Simulation summary

1. hydroxylated (101) face of α-cristobalite SiO<sub>2</sub> with 4.9 OH nm⁻² present as single silanols, band of the Hf-O stretch of OH bonded to Hf (mixed with the bend of OH bonded to Hf; the lower in wavenumber of 2 such; one mode per cell) at the reacting site before the step Hf-O-H* + SiMe3(NMe2) → Hf-O-SiMe3* + HNMe2 (earlier: HfCl4 binds at O-H and loses Cl as HCl, then H2O replaces the grafted group's Cl with OH, releasing HCl (three times)), 1.6 nm² supercell: r2SCAN+rVV10 (remark: such values missed their lab check in r2SCAN+rVV10; less sure, as it couples to atoms that were held) harmonic vibrational wavenumber ν̃ 617 cm-1